OFR2 gives TiZrHfSe5S (space group Cm) (remark: doubtful: it includes the strain energy of another functional's geometry) an energy of mixing from HfZrTiS6 and HfZrTiSe6 in the Cm structure of 4.019 meV/atom.